Calculated properties

Crystal & Case & Theory & Remark & Result \\
\hline
gaseous SnMe3(SiH3) & name: trimethyl(silyl)tin & B2GP-PLYP-D3(BJ)//ωB97X-D3(BJ) & not checked against measurements & vertical ionization energy 9.13 eV; adiabatic ionization energy 8.26 eV \\
gaseous Ti(NH2)2(NMe2)2 & name: diamidobis(dimethylamido)titanium & r2SCAN-D4//ωB97X-D3(BJ) & not checked against measurements & vertical ionization energy 7.29 eV; adiabatic ionization energy 6.68 eV; adiabatic electron affinity 0.00 eV; anion vertical detachment energy 0.48 eV \\
gaseous B(CF3)3 & name: tris(trifluoromethyl)borane & ωB97M-V//ωB97X-D3(BJ) & probably too low, as the hole spreads too widely & vertical ionization energy 13.40 eV \\
gaseous SiEt(NMe2) & name: (dimethylamido)(ethyl)silicon & B2GP-PLYP-D3(BJ)//ωB97X-D3(BJ) & not checked against measurements & vertical ionization energy 7.75 eV; adiabatic ionization energy 7.34 eV \\
gaseous GeH3(NCO) & name: (isocyanato)germane & r2SCAN-D4//ωB97X-D3(BJ) & not checked against measurements & vertical ionization energy 10.44 eV; adiabatic ionization energy 10.23 eV; adiabatic electron affinity 0.13 eV; anion vertical detachment energy 2.19 eV \\
gaseous In(OAc) & name: (acetato)indium & PBE0-D3(BJ)//ωB97X-D3(BJ) & not checked against measurements & vertical ionization energy 8.82 eV; adiabatic ionization energy 8.68 eV; vertical electron affinity 0.22 eV; adiabatic electron affinity 0.29 eV; anion vertical detachment energy 0.45 eV \\
gaseous In(AsH3) & name: (arsine)indium & ωB97M-V//ωB97X-D3(BJ) & not checked against measurements & vertical ionization energy 5.29 eV; adiabatic ionization energy 5.20 eV; vertical electron affinity 0.26 eV; adiabatic electron affinity 0.36 eV; anion vertical detachment energy 0.36 eV \\
gaseous SeHMe & name: hydrido(methyl)selenium & PBE0-D3(BJ)//ωB97X-D3(BJ) & - & vertical ionization energy 8.90 eV \\
gaseous PbOCl & name: chlorooxolead & PBE0-D3(BJ)//ωB97X-D3(BJ) & not checked against measurements & vertical ionization energy 10.13 eV; adiabatic ionization energy (the cation is rearranged) 8.41 eV; vertical electron affinity 2.44 eV; adiabatic electron affinity 2.89 eV; anion vertical detachment energy 3.31 eV \\
gaseous CF2Cl & name: chlorodifluoromethyl radical & PBE0-D3(BJ)//ωB97X-D3(BJ) & not checked against measurements & vertical ionization energy 10.11 eV; vertical electron affinity 0.45 eV; anion vertical detachment energy 3.41 eV \\
gaseous Au(CO) & name: carbonylgold & B2GP-PLYP-D3(BJ)//ωB97X-D3(BJ) & not checked against measurements & vertical ionization energy 7.97 eV; adiabatic ionization energy 7.57 eV; vertical electron affinity 1.41 eV; adiabatic electron affinity 1.68 eV; anion vertical detachment energy 2.19 eV \\
gaseous ZnPh2 & name: diphenylzinc & PBE0-D3(BJ)//ωB97X-D3(BJ) & not checked against measurements & vertical ionization energy 8.55 eV; adiabatic ionization energy 8.39 eV \\
gaseous GeMe3(dmae) & name: (2-dimethylaminoethoxy)trimethylgermane & r2SCAN-D4//ωB97X-D3(BJ) & not checked against measurements & vertical ionization energy 7.71 eV; adiabatic ionization energy 6.89 eV \\
gaseous Nb(NtBu)Cl2 & name: (tert-butylimido)dichloroniobium & PBE0-D3(BJ)//ωB97X-D3(BJ) & not checked against measurements & vertical ionization energy 7.98 eV; adiabatic ionization energy 7.54 eV; vertical electron affinity 1.32 eV \\
gaseous SiMe(OH) & name: hydroxo(methyl)silicon & r2SCAN-D4//ωB97X-D3(BJ) & not checked against measurements & vertical ionization energy 8.29 eV; adiabatic ionization energy 7.91 eV \\
gaseous Mn(OAc)2 & name: bis(acetato)manganese & r2SCAN-D4//ωB97X-D3(BJ) & not checked against measurements & vertical ionization energy 8.83 eV; adiabatic ionization energy 7.41 eV \\